{"formula": "short-circuited metal-ferroelectric-metal capacitor of P4mm PbTiO3(001) with RuO2-terminated SrRuO3(001) as the metal", "case": "17 cation planes thick, ending in PbO, cubic perovskite SrRuO3 strained to fit the film, abrupt single-domain model, planes counted from the interface that the polarization points away from", "xc": "r2SCAN+rVV10", "remark": "not checked against measurements", "mean Bader charge per cation in cation plane 7 [e]": 1.43, "mean Bader charge per cation in cation plane 8 [e]": 2.31, "mean Bader charge per cation in cation plane 9 [e]": 1.43, "mean Bader charge per cation in cation plane 10 [e]": 2.31, "mean Bader charge per cation in cation plane 11 [e]": 1.43, "mean Bader charge per cation in cation plane 12 [e]": 2.31}
{"formula": "a shorted capacitor of wurtzite Al0.67Sc0.33N (0001) between Mo(110) electrodes", "case": "8 cation planes thick, ordered alloy with zigzag chains of the rarer cation, bcc Mo strained to fit the film, abrupt single-domain model, with 1 N added for each outermost cation at its top interface, polarized away from the top interface, planes counted from the interface that the polarization points away from", "xc": "r2SCAN+rVV10", "remark": "not checked against measurements; an electrode reconstructed", "mean Bader charge per cation in cation plane 7 [e]": 2.22, "mean Bader charge per cation in cation plane 8 [e]": 2.05}